Simulation summary

We ran transition-state theory on HSE06-D3(BJ)//r2SCAN+rVV10 on the reaction F* + Hf(MeCp)2Me(OMe) → OMe* + Hf(MeCp)2MeF (Hf(MeCp)2Me(OMe) = methoxo(methyl)bis(methylcyclopentadienyl)hafnium) on a-HfO<sub>2</sub> with 6.7 F/nm² (1.19 nm² cell, gas at 10 Pa) (remark: r2SCAN+rVV10 missed its lab check on sticking probabilities; one patch of a glass that a learned potential made; the saddle may be that of another motion; the slab has a lower form) and found that its log10 of the net rate per site in s⁻¹, ignoring competing reactions (150 °C) is -1.5, its log10 of the net rate per site in s⁻¹, ignoring competing reactions (250 °C) is 2.3, its log10 of the net rate per site in s⁻¹, ignoring competing reactions (350 °C) is 3.7 and its log10 of the net rate per site in s⁻¹, ignoring competing reactions (450 °C) is 3.1.
We ran r2SCAN+rVV10 on H2 adsorbed on TiN(111), with a full layer of O in the places of the next N, and H on one O in three, carrying the product of O-H* + Ru(acac)2(CO)2 → O-Ru(acac)(CO)2* + Hacac (1.62 nm² cell) (remark: not checked against measurements; the precursor's own reaction is doubtful) and found that its molecular adsorption energy (negative if bound) is -0.06 eV.
We ran transition-state theory on optB88-vdW//r2SCAN+rVV10 on the reaction AlH3(NMe3) → AlH3* + NMe3 (AlH3(NMe3) = trihydrido(trimethylamine)aluminium) at a full inhibitor layer of (dimethylamino)trimethylsilane (bound by SiMe3(NMe2) + H* → SiC3H9* + C2H7N; 2.8 per nm²) on amorphous SiO2 with 4.1 OH per nm² (1.45 nm² cell, gas at 10 Pa) (remark: not checked against measurements; from a constrained structure, not a true saddle; one patch of a glass that a learned potential made; the products lie above the transition state; the slab has a lower form; with estimated vibrations) and found that its log10 of the net rate per site in s⁻¹, ignoring competing reactions (150 °C) is -2.1, its log10 of the net rate per site in s⁻¹, ignoring competing reactions (250 °C) is -1.0 and its log10 of the net rate per site in s⁻¹, ignoring competing reactions (350 °C) is -0.2.
When the reaction AlH3(NMe3) → AlH2(NMe3)* + H* (AlH3(NMe3) = trihydrido(trimethylamine)aluminium) at a full inhibitor layer of butanethiol (bound by BuSH → C4H9S* + ½ H2; 5.7 per nm²) on bare Ru(0001) surface (1.57 nm² cell, gas at 10 Pa) is calculated with transition-state theory on r2SCAN+rVV10 (remark: not checked against measurements; from a constrained structure, not a true saddle; other bonds change too; the inhibitors move aside, over an unknown barrier; the top may be a constrained point on the way into the layer; with estimated vibrations), the Arrhenius activation energy of the reaction from the adsorbed state (250 °C) is 2.24 eV, the log10 of the prefactor of the reaction from the adsorbed state in s⁻¹ (250 °C) is 12.1, the log10 of the rate constant of the reaction from the adsorbed state in s⁻¹ (250 °C) is -9.6, the log10 of the reverse rate constant in s⁻¹ (250 °C) is -10.7 and the log10 of the reaction probability per collision (250 °C) is -23.9.
We ran r2SCAN+rVV10 on the reaction [C6H5N]H* + Mo(NMe2)4 → [C6H5N]Mo(NMe2)3* + HNMe2 (Mo(NMe2)4 = tetrakis(dimethylamido)molybdenum) at a full inhibitor layer of aniline (bound by aniline → C6H6N* + ½ H2; 2.7 per nm²), less one molecule per cell, on bare W(110) (1.48 nm² cell) (remark: not checked against measurements) and found that its transition-state energy (relative to the separated reactants) is 0.06 eV, its reaction energy (from the separated reactants to the adsorbed products) is -0.69 eV and its reaction energy (from the separated reactants to the separated products) is -0.79 eV.